Calculated properties

Within GLLB-SC, tetragonal BaSrTi2O6 (BST 50/50) (space group I4mm, tetragonal) (remark: doubtful) is found to have an orientationally averaged effective hole mass (harmonic average) of 1.383 m₀.
Within MACE-MPA-0+D3(BJ) (machine-learned potential), orthorhombic CsAgO (space group Cmcm, orthorhombic) is found to have a bulk modulus B_0 of 24 GPa.
Hf2ZrTi2N5 (space group I4/mmm) (+1.5% biaxial strain in the (001) plane) was studied in SCAN, where its D(E) averaged from about 0.2 eV below to about 0.2 eV above E_F equals 0.406 states/eV per atom.
tetragonal ordered Ga0.5Al0.5P (space group P-4m2, tetragonal) (+1.5% [001] uniaxial strain) was studied in DFT (LDA), where its energy relative to the unstrained structure equals 1.269 meV/atom and its uniaxial stress (+ tensile, − compressive) equals 1.407 GPa.
A free-standing 2D crystal of BiTaO2Se2 was studied in DFT (LDA) (remark: doubtful), where its work function equals 5.8 eV.
Within DFT-PBEsol, orthorhombic IrAuGe2 (space group Pmn21, orthorhombic) is found to have a cell length a of 3.737 Å, a length of lattice vector b of 5.788 Å, a unit-cell edge length c of 6.146 Å, a mass density of 13.35 g/cm3 and a mean nearest-neighbor separation of 2.484 Å.
cubic KCd4La (space group F-43m, cubic) was studied in PET-MAD-S 1.6 (machine-learned potential), where its G_VRH equals 21.38 GPa, its Hill-averaged Young's modulus equals 54.46 GPa, its second-order elastic constant C11 equals 70.48 GPa, its second-order elastic constant C12 equals 24.92 GPa and its second-order elastic constant C44 equals 20.49 GPa.
tetragonal SrPbZr2O6 (space group I-42m, tetragonal) (ε_biax = -1.5% in the (001) plane) was studied in DFT-PBEsol, where its cell length a equals 5.667 Å, its unit-cell edge length c equals 8.427 Å, its mass density equals 7.036 g/cm3, its mean nearest-neighbor separation equals 2.178 Å, its shortest Sr nearest-neighbour distance equals 2.550 Å and its longest center-to-vertex distance in the Sr coordination polyhedron equals 2.833 Å.